formula  system  functional  result
single substitutional Ag impurity in the surface plane of Mo(110)  -  rev-vdW-DF2  perpendicular height of silver measured from the outermost atoms of the clean surface 0.36 Å; off-site relaxation distance of silver 0.36 Å; distance between Ag and the closest Mo atom 2.87 Å; atoms-in-molecules (AIM) charge of silver -0.50 e; maximum host-atom displacement 0.13 Å
Ag-doped Pd(111) (one substitutional dopant, site 4.5 Å below the surface)  -  rev-vdW-DF2  perpendicular height of silver measured from the outermost atoms of the clean surface -4.50 Å; off-site relaxation distance of silver 0.01 Å; distance between Ag and the closest Pd atom 2.77 Å; atoms-in-molecules (AIM) charge of silver 0.12 e; maximum host-atom displacement 0.03 Å
substitutional Ag on one Al site 4.7 Å below the Al-terminated θ-CuAl2(001) surface  -  rev-vdW-DF2  perpendicular height of silver measured from the outermost atoms of the clean surface -4.67 Å; off-site relaxation distance of silver 0.16 Å; distance between Ag and the closest Al atom 2.66 Å; distance between Ag and the closest Cu atom 2.68 Å; atoms-in-molecules (AIM) charge of silver -0.66 e; maximum host-atom displacement 0.10 Å
Ag-doped Al(111) (one substitutional dopant, site 4.7 Å below the surface)  -  rev-vdW-DF2  perpendicular height of silver measured from the outermost atoms of the clean surface -4.66 Å; off-site relaxation distance of silver 0.04 Å; distance between Ag and the closest Al atom 2.83 Å; atoms-in-molecules (AIM) charge of silver -1.05 e; maximum host-atom displacement 0.04 Å
Ag in place of one Si atom in the top plane of the Si-terminated MnP-type RhSi(011) surface  unit cell with b < a < c  rev-vdW-DF2  perpendicular height of silver measured from the outermost atoms of the clean surface 0.71 Å; off-site relaxation distance of silver 0.71 Å; distance between Ag and the closest Rh atom 2.72 Å; distance between Ag and the closest Si atom 2.81 Å; atoms-in-molecules (AIM) charge of silver 0.04 e; maximum host-atom displacement 0.15 Å
Ag_Si defect in the topmost plane of the Si-terminated (011) surface of IrSi  unit cell with b < a < c  rev-vdW-DF2  perpendicular height of silver measured from the outermost atoms of the clean surface 0.65 Å; off-site relaxation distance of silver 0.65 Å; distance between Ag and the closest Ir atom 2.75 Å; distance between Ag and the closest Si atom 2.87 Å; atoms-in-molecules (AIM) charge of silver 0.11 e; maximum host-atom displacement 0.21 Å
one Ag-for-Si substitution 1.4 Å deep in NiSi2(111) with Si termination  -  rev-vdW-DF2  perpendicular height of silver measured from the outermost atoms of the clean surface -1.52 Å; off-site relaxation distance of silver 0.08 Å; distance between Ag and the closest Ni atom 2.51 Å; distance between Ag and the closest Si atom 2.61 Å; atoms-in-molecules (AIM) charge of silver -0.24 e; maximum host-atom displacement 0.24 Å
Ag_Al defect in the topmost plane of the Al-terminated (100) surface of RuAl  -  rev-vdW-DF2  perpendicular height of silver measured from the outermost atoms of the clean surface 0.53 Å; off-site relaxation distance of silver 0.53 Å; distance between Ag and the closest Ru atom 2.78 Å; distance between Ag and the closest Al atom 2.98 Å; atoms-in-molecules (AIM) charge of silver -0.23 e; maximum host-atom displacement 0.06 Å
Ag in place of one W atom 5.1 Å below the Si-terminated tetragonal WSi2(112) surface  -  rev-vdW-DF2  perpendicular height of silver measured from the outermost atoms of the clean surface -5.08 Å; off-site relaxation distance of silver 0.04 Å; distance between Ag and the closest Si atom 2.65 Å; distance between Ag and the closest W atom 3.22 Å; atoms-in-molecules (AIM) charge of silver -0.30 e; maximum host-atom displacement 0.15 Å
single Ag-for-Sc substitution 4.9 Å under the mixed Al–Sc termination of Al3Sc(111)  -  rev-vdW-DF2  perpendicular height of silver measured from the outermost atoms of the clean surface -4.71 Å; off-site relaxation distance of silver 0.21 Å; distance between Ag and the closest Al atom 2.77 Å; atoms-in-molecules (AIM) charge of silver -0.86 e; maximum host-atom displacement 0.05 Å
Ag in place of one Ta atom 4.0 Å below the Al-terminated Al3Ta(110) surface  -  rev-vdW-DF2  perpendicular height of silver measured from the outermost atoms of the clean surface -3.49 Å; off-site relaxation distance of silver 0.49 Å; distance between Ag and the closest Al atom 2.73 Å; atoms-in-molecules (AIM) charge of silver -1.16 e; maximum host-atom displacement 0.34 Å
Ag_Al defect in the topmost plane of the Al-terminated (110) surface of Al3Ti  -  rev-vdW-DF2  perpendicular height of silver measured from the outermost atoms of the clean surface 0.14 Å; off-site relaxation distance of silver 0.14 Å; distance between Ag and the closest Al atom 2.69 Å; distance between Ag and the closest Ti atom 2.95 Å; atoms-in-molecules (AIM) charge of silver -0.93 e; maximum host-atom displacement 0.05 Å
Ru/Si-terminated CsCl-type RuSi(110) with one Ru atom replaced by Ag at a depth of 2.2 Å  -  rev-vdW-DF2  perpendicular height of silver measured from the outermost atoms of the clean surface -2.14 Å; off-site relaxation distance of silver 0.07 Å; distance between Ag and the closest Si atom 2.62 Å; distance between Ag and the closest Ru atom 2.80 Å; atoms-in-molecules (AIM) charge of silver -0.23 e; maximum host-atom displacement 0.30 Å
one Ag-for-Si substitution 3.1 Å deep in PtSi(011) with Si termination  unit cell with b < a < c  rev-vdW-DF2  perpendicular height of silver measured from the outermost atoms of the clean surface -2.96 Å; off-site relaxation distance of silver 0.10 Å; distance between Ag and the closest Pt atom 2.66 Å; distance between Ag and the closest Si atom 2.86 Å; atoms-in-molecules (AIM) charge of silver 0.09 e; maximum host-atom displacement 0.39 Å
Ag filling a single Ni vacancy 4.4 Å beneath the δ-Ni2Si(100) surface with Ni termination  unit cell with b < a < c  rev-vdW-DF2  perpendicular height of silver measured from the outermost atoms of the clean surface -4.30 Å; off-site relaxation distance of silver 0.09 Å; distance between Ag and the closest Si atom 2.50 Å; distance between Ag and the closest Ni atom 2.59 Å; atoms-in-molecules (AIM) charge of silver -0.20 e; maximum host-atom displacement 0.30 Å
Al-terminated γ-TiAl(110) with one Al atom replaced by Ag at a depth of 2.7 Å  planes indexed using the cell with four atoms  rev-vdW-DF2  perpendicular height of silver measured from the outermost atoms of the clean surface -2.77 Å; off-site relaxation distance of silver 0.03 Å; distance between Ag and the closest Al atom 2.75 Å; distance between Ag and the closest Ti atom 2.87 Å; atoms-in-molecules (AIM) charge of silver -1.52 e; maximum host-atom displacement 0.06 Å
single Ag-for-Al substitution 4.3 Å under the mixed Al–Rh termination of RhAl(110)  -  rev-vdW-DF2  perpendicular height of silver measured from the outermost atoms of the clean surface -4.30 Å; off-site relaxation distance of silver 0.01 Å; distance between Ag and the closest Rh atom 2.66 Å; distance between Ag and the closest Al atom 2.95 Å; atoms-in-molecules (AIM) charge of silver -0.15 e; maximum host-atom displacement 0.13 Å